{"compound": "Si(100)-2×1 fully covered by H–Si–Si–OH dimers with the same orientation along the row", "system": "reaction Ru(dmbd)(CO)3 → Ru(dmbd)(CO)2* + CO (Ru(dmbd)(CO)3 = tricarbonyl(2,3-dimethylbutadiene)ruthenium), supercell area 1.18 nm², p_gas = 10 Pa", "method": "transition-state theory on rev-vdW-DF2//r²SCAN+rVV10", "remark": "this method missed its lab check on sticking probabilities; with estimated vibrations", "Arrhenius activation energy of the reaction from the adsorbed state (250 °C) [eV]": 1.68, "log10 of the rate constant of the reaction from the adsorbed state in s⁻¹ (250 °C)": -3.0, "log10 of the reverse rate constant in s⁻¹ (250 °C)": 10.8, "log10 of the reaction probability per collision (250 °C)": -16.2}
{"compound": "amorphous HfO2 with 6.7 OH per nm²", "system": "reaction O-H* + Hf(NMe2)4 → O-Hf(NMe2)3* + HNMe2 (Hf(NMe2)4 = tetrakis(dimethylamido)hafnium) at a full inhibitor layer of 1,2-ethanedithiol (bound by ethanedithiol + OH* → C2H5S2* + H2O; 3.3 per nm²), 1.19 nm² cell, gas at 10 Pa", "method": "transition-state theory on rev-vdW-DF2//r²SCAN+rVV10", "remark": "not checked against measurements; from a constrained structure, not a true saddle; one patch of a glass that a learned potential made; with estimated vibrations", "log10 of the rate constant of the reaction from the adsorbed state in s⁻¹ (250 °C)": -5.4}
{"compound": "OH-terminated a-WO₃ (4.1 OH/nm²) as a model for tungsten native oxide", "system": "reaction [C2H3O2]* + MoCl5 → Cl* + [C2H3O2]MoCl4 at a full inhibitor layer of acetic acid (bound by AcOH + OH* → C2H3O2* + H2O; 3.4 per nm²), 1.46 nm² surface unit cell", "method": "rev-vdW-DF2//r²SCAN+rVV10", "remark": "not checked against measurements; from a constrained structure, not a true saddle; one patch of a glass that a learned potential made", "transition-state energy (relative to the separated reactants) [eV]": 0.89, "activation barrier (from the adsorbed state) [eV]": 1.86}
{"compound": "clean (010) surface of orthorhombic NiSi (Pnma, b < a and b < c)", "system": "MoO2Cl2 adsorbed, 1.13 nm² surface unit cell", "method": "optB88-vdW//r²SCAN+rVV10", "remark": "not checked against measurements; a structure isn't fully relaxed; includes a rearrangement of the surface; the adsorbed molecule has a nearly broken bond; the slab has a lower form", "molecular adsorption energy (negative if bound) [eV]": -2.98}
{"compound": "Ru (0001), bare", "system": "reaction AlEt3 → AlEt2* + Et* (AlEt3 = triethylaluminium) at a full inhibitor layer of butanethiol (bound by BuSH → C4H9S* + ½ H2; 5.7 per nm²), less one molecule per cell,, 1.57 nm² surface unit cell", "method": "rev-vdW-DF2//r²SCAN+rVV10", "remark": "not checked against measurements; the top may be a constrained point on the way into the layer", "transition-state energy (relative to the separated reactants) [eV]": 0.41}
{"compound": "W (110), bare", "system": "reaction [C4H9S]* + LaCp3 → C5H5* + [C4H9S]La(C5H5)2 (LaCp3 = tris(cyclopentadienyl)lanthanum) at a full inhibitor layer of butanethiol (bound by BuSH → C4H9S* + ½ H2; 6.1 per nm²), supercell area 1.48 nm², p_gas = 10 Pa", "method": "transition-state theory on optB88-vdW//r²SCAN+rVV10", "remark": "not checked against measurements; an inhibitor lifts off the surface, over an unknown barrier; from a constrained structure, not a true saddle; the final products' energy is unknown; with estimated vibrations", "log10 of the net rate per site in s⁻¹, ignoring competing reactions (150 °C)": -87.8, "log10 of the net rate per site in s⁻¹, ignoring competing reactions (250 °C)": -71.6, "log10 of the net rate per site in s⁻¹, ignoring competing reactions (350 °C)": -60.5}
{"compound": "bare Mo(110)", "system": "reaction MoCl5 → MoCl4* + Cl* at a full inhibitor layer of benzenethiol (bound by PhSH → C6H5S* + ½ H2; 2.0 per nm²), less one molecule per cell,, 1.54 nm² cell, gas at 10 Pa", "method": "transition-state theory on r²SCAN+rVV10", "remark": "not checked against measurements; the product can fall back, so it assumes a further step that takes 1 s; with estimated vibrations", "log10 of the net rate per site in s⁻¹, ignoring competing reactions (250 °C)": 0.6, "log10 of the net rate per site in s⁻¹, ignoring competing reactions (400 °C)": 0.5, "log10 of the net rate per site in s⁻¹, ignoring competing reactions (550 °C)": 0.4}
{"compound": "amorphous SiO2 with 4.1 OH per nm²", "system": "reaction O-[C3H9Si]* + Si(OH)(OtBu)3 → O-Si(OtBu)3* + [C3H9Si]OH (Si(OH)(OtBu)3 = tris(tert-butoxy)(hydroxy)silane) at a full inhibitor layer of (dimethylamino)trimethylsilane (bound by SiMe3(NMe2) + H* → SiC3H9* + C2H7N; 2.8 per nm²), less one molecule per cell,, 1.45 nm² cell", "method": "ωB97M-V//r²SCAN+rVV10", "remark": "not checked against measurements; one patch of a glass that a learned potential made; the slab has a lower form", "reaction energy (from the separated reactants to the adsorbed products) [eV]": -0.15, "reaction energy (from the separated reactants to the separated products) [eV]": 0.22}
{"compound": "amorphous Si₃N₄ surface with 4.3 NH₂ nm⁻² and 4.3 NH nm⁻²", "system": "bis(N,N'-diisopropylacetamidinato)cobalt adsorbed, 2.33 nm² surface unit cell", "method": "transition-state theory on ωB97M-V//r²SCAN+rVV10", "remark": "not checked against measurements; one patch of a glass that a learned potential made; the slab has a lower form", "Arrhenius activation energy of molecular desorption (250 °C) [eV]": 1.30, "log10 of the rate constant of molecular desorption in s⁻¹ (150 °C)": 3.9, "log10 of the rate constant of molecular desorption in s⁻¹ (250 °C)": 6.9, "log10 of the rate constant of molecular desorption in s⁻¹ (350 °C)": 8.9, "log10 of the rate constant of molecular desorption in s⁻¹ (450 °C)": 10.3}
{"compound": "bare Cu(111)", "system": "reaction [C4H9S]* + Ru(C6H6)(chd) → [C4H9S]Ru(C6H6)* + chd (Ru(C6H6)(chd) = (benzene)(1,3-cyclohexadiene)ruthenium) at a full inhibitor layer of butanethiol (bound by BuSH → C4H9S* + ½ H2; 6.1 per nm²), less one molecule per cell,, 1.48 nm² cell, gas at 10 Pa", "method": "transition-state theory on r²SCAN+rVV10", "remark": "not checked against measurements; from a constrained structure, not a true saddle; its electronic state is in doubt; the final products' energy is unknown; with estimated vibrations", "log10 of the net rate per site in s⁻¹, ignoring competing reactions (150 °C)": -43.8, "log10 of the net rate per site in s⁻¹, ignoring competing reactions (250 °C)": -35.6, "log10 of the net rate per site in s⁻¹, ignoring competing reactions (350 °C)": -29.9}
{"compound": "Rh (111), bare", "system": "reaction Hf(NMe2)4 → C8H23HfN4* + H* (by C-H scission; Hf(NMe2)4 = tetrakis(dimethylamido)hafnium) at a full inhibitor layer of aniline (bound by aniline → C6H6N* + ½ H2; 3.0 per nm²), less one molecule per cell,, supercell area 0.99 nm², p_gas = 10 Pa", "method": "transition-state theory on optB88-vdW//r²SCAN+rVV10", "remark": "not checked against measurements; assumes that the H is carried off; its electronic state is in doubt; r2SCAN+rVV10's magnetism here may be an artefact; with estimated vibrations", "log10 of the net rate per site in s⁻¹, ignoring competing reactions (150 °C)": 4.1, "log10 of the net rate per site in s⁻¹, ignoring competing reactions (250 °C)": 3.9, "log10 of the net rate per site in s⁻¹, ignoring competing reactions (350 °C)": 2.7}
{"compound": "wurtzite-structure (B4) CoO(0001) with 5.7 bridging OH per nm², standing in for the native oxide of cobalt", "system": "HfCl4 adsorbed on a full inhibitor layer of (dimethylamino)trimethylsilane (bound by SiMe3(NMe2) + H* → SiC3H9* + C2H7N; 2.8 per nm²), supercell area 1.40 nm², p_gas = 10 Pa", "method": "transition-state theory on rev-vdW-DF2//r²SCAN+rVV10", "remark": "not checked against measurements; this method nearly closes the oxide's gap; with estimated vibrations", "log10 of the equilibrium fractional coverage by the intact molecule, ignoring reactions (250 °C)": -10.7}
{"compound": "product state of O-H* + Ru(dmpd)2 → O-Ru(dmpd)* + Hdmpd on amorphous TiO₂ with 4.1 OH per nm²", "system": "H2 adsorbed, 1.46 nm² surface unit cell", "method": "transition-state theory on optB88-vdW//r²SCAN+rVV10", "remark": "not checked against measurements; one patch of a glass that a learned potential made; the precursor's own reaction is doubtful", "Arrhenius activation energy of molecular desorption (250 °C) [eV]": 0.27, "log10 of the rate constant of molecular desorption in s⁻¹ (150 °C)": 12.1, "log10 of the rate constant of molecular desorption in s⁻¹ (250 °C)": 12.7, "log10 of the rate constant of molecular desorption in s⁻¹ (350 °C)": 13.1}
{"compound": "Ir (111), bare", "system": "MoO2Cl2 adsorbed on a full inhibitor layer of (dimethylamino)trimethylsilane (bound by SiMe3(NMe2) → SiC5H14N* + ½ H2; 1.9 per nm²), less one molecule per cell,, supercell area 1.59 nm², p_gas = 10 Pa", "method": "transition-state theory on r²SCAN+rVV10", "remark": "not checked against measurements; with estimated vibrations", "log10 of the equilibrium fractional coverage by the intact molecule, ignoring reactions (400 °C)": 0.0}
{"compound": "bare TiN(100) surface", "system": "reaction [C4H9S]* + Mo(CO)6 → [C4H9S]Mo(CO)5* + CO at a full inhibitor layer of butanethiol (bound by BuSH → C4H9S* + ½ H2; 5.6 per nm²), supercell area 1.78 nm², p_gas = 10 Pa", "method": "transition-state theory on r²SCAN+rVV10", "remark": "not checked against measurements; from a constrained structure, not a true saddle; the reference layer relaxed to a lower form; with estimated vibrations", "log10 of the reaction probability per collision (250 °C)": -51.8}
{"compound": "AlN(0001) with θ(NH₂) = 0.75 and θ(NH₃) = 0.25 on top-layer Al, holding the chemisorbed fragment from N-H* + MoO₂Br₂ → N-MoO₂Br* + HBr", "system": "H2 adsorbed, 1.00 nm² surface unit cell", "method": "transition-state theory on optB88-vdW//r²SCAN+rVV10", "remark": "not checked against measurements; the polar slab has an unscreened field; the precursor's own reaction is doubtful", "Arrhenius activation energy of molecular desorption (250 °C) [eV]": 0.02, "log10 of the rate constant of molecular desorption in s⁻¹ (150 °C)": 12.4, "log10 of the rate constant of molecular desorption in s⁻¹ (250 °C)": 12.5, "log10 of the rate constant of molecular desorption in s⁻¹ (350 °C)": 12.5, "log10 of the rate constant of molecular desorption in s⁻¹ (450 °C)": 12.5}
{"compound": "clean CoSi₂(111) whose top three atomic planes are Si, Co and Si, in that order", "system": "reaction Ru(tmm)(CO)3 → Ru(tmm)(CO)2* + CO* (Ru(tmm)(CO)3 = tricarbonyl(trimethylenemethane)ruthenium) at a full inhibitor layer of (dimethylamino)trimethylsilane (bound by SiMe3(NMe2) → SiC5H14N* + H*; 2.7 per nm²), supercell area 1.10 nm², p_gas = 10 Pa", "method": "transition-state theory on optB88-vdW//r²SCAN+rVV10", "remark": "not checked against measurements; a higher saddle may lie on the way; a spectator ligand has slipped on or left its metal; from a constrained structure, not a true saddle; the top may be a constrained point on the way into the layer; with estimated vibrations", "Arrhenius activation energy of the reaction from the adsorbed state (250 °C) [eV]": 2.48, "log10 of the rate constant of the reaction from the adsorbed state in s⁻¹ (250 °C)": -13.2, "log10 of the reverse rate constant in s⁻¹ (250 °C)": 12.2, "log10 of the forward rate per site in s⁻¹, ignoring the reverse reaction (250 °C)": -21.3}
{"compound": "a-Si₂N₂O (NH₂: 1.7 nm⁻², OH: 3.4 nm⁻², NH: 3.4 nm⁻²)", "system": "reaction O-[C3H9Si]* + Hf(NMe2)4 → O-Hf(NMe2)3* + [C3H9Si]NMe2 (Hf(NMe2)4 = tetrakis(dimethylamido)hafnium) at a full inhibitor layer of (dimethylamino)trimethylsilane (bound by SiMe3(NMe2) + H* → SiC3H9* + C2H7N; 2.5 per nm²), less one molecule per cell,, 1.18 nm² surface unit cell", "method": "HSE06-D3(BJ)//r²SCAN+rVV10", "remark": "not checked against measurements; from a constrained structure, not a true saddle; its edge-sharing tetrahedra may be unusually reactive; one patch of a glass that a learned potential made; the slab has a lower form", "transition-state energy (relative to the separated reactants) [eV]": 1.69, "activation barrier (from the adsorbed state) [eV]": 2.62}
{"compound": "Si(100)-(2×1), with one Cl on each dimer atom versus amorphous SiO2 with 4.1 OH per nm²", "system": "initial uptake of tetrakis(ethylmethylamido)hafnium with no inhibitor, precursor at 10 Pa", "method": "transition-state theory on r²SCAN+rVV10 (no better than guessing on published processes)", "remark": "this method missed its lab check on sticking probabilities; first steps on ideal surfaces, not a film's selectivity; one patch of a glass that a learned potential made; the limits are for a further step that takes 1 s or no time; the slab has a lower form; this approach missed its lab check on selectivity; uptake on Cl-terminated Si is rough; uptake on SiO2 may be too high", "lower limit of log10 of the uptake rate on Cl-terminated Si over that on SiO2 (150 °C)": -42.1, "lower limit of log10 of the uptake rate on Cl-terminated Si over that on SiO2 (250 °C)": -38.4, "lower limit of log10 of the uptake rate on Cl-terminated Si over that on SiO2 (350 °C)": -36.0, "upper limit of log10 of the uptake rate on Cl-terminated Si over that on SiO2 (150 °C)": -17.3, "upper limit of log10 of the uptake rate on Cl-terminated Si over that on SiO2 (250 °C)": -15.7, "upper limit of log10 of the uptake rate on Cl-terminated Si over that on SiO2 (350 °C)": -14.6}
{"compound": "hydroxylated hexagonal La2O3(0001), with 10.0 OH per nm²", "system": "reaction C6H6N* + H* → aniline at a full inhibitor layer of aniline (bound by aniline + OH* → C6H6N* + H2O; 3.3 per nm²), 1.20 nm² cell", "method": "transition-state theory on ωB97M-V//r²SCAN+rVV10", "remark": "r2SCAN+rVV10 missed its lab check on layers' densities and losses; the slab has a lower form; the surface has many forms, and lower ones may exist", "Arrhenius activation energy of the forward reaction (250 °C) [eV]": 0.82, "log10 of the rate constant of the forward reaction in s⁻¹ (250 °C)": 5.4, "log10 of the reverse rate constant in s⁻¹ (250 °C)": 11.1}